Simulation summary

Within r2SCAN+rVV10, monoclinic C2H12F6N2Si (C2/c) is found to have an average atomic basin volume of nitrogen from Bader analysis of 13.0 Å³, an average atomic basin volume of hydrogen from Bader analysis of 4.4 Å³, an average atomic basin volume of silicon from Bader analysis of 2.3 Å³, an average atomic basin volume of carbon from Bader analysis of 9.2 Å³ and an average atomic basin volume of fluorine from Bader analysis of 15.0 Å³.
Within r²SCAN, tetragonal ordered ScMg0.25Zn0.75 (P4/mmm) is found to have an average atomic basin volume of scandium from Bader analysis of 13.6 Å³, an average atomic basin volume of magnesium from Bader analysis of 23.6 Å³ and an average atomic basin volume of zinc from Bader analysis of 26.6 Å³.
tetragonal Ir3RuY2Ge4 (P-4m2) was studied in r²SCAN, where its average atomic basin volume of yttrium from Bader analysis equals 15.2 Å³, its average atomic basin volume of ruthenium from Bader analysis equals 18.9 Å³, its average atomic basin volume of iridium from Bader analysis equals 23.1 Å³ and its average atomic basin volume of germanium from Bader analysis equals 14.7 Å³.
triclinic Dy2CuS2O14Te2 (P-1) was studied in r2SCAN+U, where its average atomic basin volume of dysprosium from Bader analysis equals 13.2 Å³, its average atomic basin volume of copper from Bader analysis equals 8.8 Å³, its average atomic basin volume of tellurium from Bader analysis equals 17.9 Å³, its average atomic basin volume of sulfur from Bader analysis equals 3.5 Å³ and its average atomic basin volume of oxygen from Bader analysis equals 14.4 Å³.
hexagonal Bi4In6Ba (P-6m2) was studied in r2SCAN+rVV10, where its average atomic basin volume of barium from Bader analysis equals 31.9 Å³, its average atomic basin volume of indium from Bader analysis equals 28.8 Å³ and its average atomic basin volume of bismuth from Bader analysis equals 37.5 Å³.
Within r²SCAN, cubic WTi3N4 (Pm-3m) is found to have an average atomic basin volume of titanium from Bader analysis of 7.7 Å³, an average atomic basin volume of tungsten from Bader analysis of 11.1 Å³ and an average atomic basin volume of nitrogen from Bader analysis of 10.7 Å³.
Within r²SCAN, Mg2CuAuBi2 (Pm) is found to have an average atomic basin volume of magnesium from Bader analysis of 7.2 Å³, an average atomic basin volume of copper from Bader analysis of 21.2 Å³, an average atomic basin volume of gold from Bader analysis of 32.1 Å³ and an average atomic basin volume of bismuth from Bader analysis of 35.2 Å³.
Within r²SCAN, tetragonal Zn4Au2Sr (P4_2/mnm) is found to have an average atomic basin volume of strontium from Bader analysis of 18.0 Å³, an average atomic basin volume of gold from Bader analysis of 26.0 Å³ and an average atomic basin volume of zinc from Bader analysis of 15.2 Å³.